compound; system; method; remark; lg(k/s⁻¹) for the reaction starting from the adsorbed state, 250 °C
methylated amorphous SiO2 as a model for SiOCH, with 2.8 Si–CH3 nm⁻² and 1.4 OH nm⁻²; "reaction O-H* + Ru(cymene)(chd) → O-Ru(chd)(cymene·H)* (Ru(cymene)(chd) = (1,3-cyclohexadiene)(p-cymene)ruthenium) at a full inhibitor layer of acetic acid (bound by AcOH + OH* → C2H3O2* + H2O; 0.7 per nm²), 10 Pa gas pressure, 1.45 nm² cell"; transition-state theory on ωB97M-V//r2SCAN+rVV10; "not checked against measurements; an unconfirmed saddle; one patch of a glass that a learned potential made; the slab may have a lower form; with estimated vibrations"; -12.9